First-principles data

| Crystal | System | Method | Remark | Sn 3d BE shift referenced to the tin-on-gallium defect with charge +1 [eV] | Initial-state Sn 3d binding-energy shift with respect to the Sn_Ga defect with charge +1 [eV] | Final-state relaxation contribution to the Sn 3d BE shift (reference: Sn on the Ga sublattice at charge +1) [eV] |
|---|---|---|---|---|---|---|
| GaAs | S–Sn defect pair (S_As–Sn_Ga), charge 0, atom: Sn with 3 As at 2.68 to 2.69 Å and 1 S at 3.13 Å, part of the defect | r2SCAN ΔSCF | such values missed their lab check, which had only other elements; one k-point can split like atoms by about 0.3 eV | -1.33 | -1.40 | 0.07 |